Calculated properties

Compound	Space group	Theory	Remark	Energy of formation [eV/atom]
FePtNi₂	P3m1	PBEsol	doubtful: it includes the strain energy of another functional's geometry	0.0